Compound; System; Theory; Remark; (+1/0) charge transition level above the VBM [eV]; (+1/0) charge transition level below the CBM [eV]
gallium(III) arsenide (GaAs); iridium incorporated on the gallium sublattice (Ir_Ga), spin-polarized, total moment 1 μB at charge state +1 and 2 μB at charge state 0; HSE; the spin is unsure; 0.52; 0.83